Calculated properties

- Ga6BP6Sb (R3m): DFT-PBEsol formation enthalpy -0.2 eV per atom
- HgGeS (P3m1): rev-vdW-DF2 formation enthalpy -0.2 eV per atom
- Sn3GeSi2 (C2221): DFT-PBEsol (remark: doubtful: it relaxed to a cell whose proportions differ from the given one's by over 8%) formation enthalpy 0.1 eV per atom
- Sn2Zn3Se3Te2 (R-3m): DFT-PBEsol formation enthalpy -0.3 eV per atom
- Na3Mn2AsO6 (C2/m): DFT-r2SCAN formation enthalpy -1.9 eV per atom
- GeSn6C (R3m): MACE-MPA-0 (machine-learned potential) formation enthalpy 0.5 eV per atom
- GeSn10C3 (R3m): SOGGA (remark: doubtful: it includes the strain energy of another functional's geometry) formation enthalpy 0.5 eV per atom
- Fe3GaCd2 (P4/mmm): SevenNet-l3i5 (machine-learned potential) formation enthalpy 0.2 eV per atom